LiMnFeF₆ (space group P312, #149) was studied in r2SCAN+U, where its net moment equals 0.00 μB per atom.

TaTe₂Br₆ (space group P1̄, #2) was studied in r2SCAN+D4, where its net moment equals 0.00 μB per atom.

Na2BiSbSe4 (space group P2/m) was studied in r2SCAN+rVV10, where its net moment equals 0.00 μB per atom.

Within r2SCAN+rVV10, SnO·2H₂O (space group Cmc2₁, #36) is found to have a net moment of 0.00 μB per atom.

Within r2SCAN+rVV10, K₂Bi₂SnSe₆ (space group P3̄1m, #162) is found to have a net moment of 0.00 μB per atom.

Within DFT (PBEsol), Sm₃CSb (space group Pm3̄m, #221) (remark: 4f moments left out) is found to have a net moment of 0.00 μB per atom.

eitelite Na₂Mg(CO₃)₂ was studied in hybrid DFT (HSE06), where its net moment equals 0.00 μB per atom.

Within DFT (r2SCAN), TaVNi (space group Cmcm) (remark: the magnetic order is undecided) is found to have a net moment of 0.38 μB per atom.

Be₄AlS₅ (space group I4̄, #82) was studied in DFT (r2SCAN), where its net moment equals 0.00 μB per atom.

Within r2SCAN+rVV10, CsAuCl₂ (space group I4/mcm, #140) is found to have a net moment of 0.00 μB per atom.

TiNF (space group P4/nmm, #129) was studied in r2SCAN+rVV10, where its net moment equals 0.00 μB per atom.

SrHfO₃ (space group Imma, #74) was studied in DFT (r2SCAN), where its net moment equals 0.00 μB per atom.